Calculated properties

1. Sr-doped rock-salt CaO (8 Sr replacing Ca in 16 formula units), disorder modeled by one quasirandom supercell at zero stress: r2SCAN+rVV10 (remark: not checked against measurements) energy of mixing from 0.5 NaCl-type CaO + 0.5 NaCl-type SrO 71.8 meV per formula unit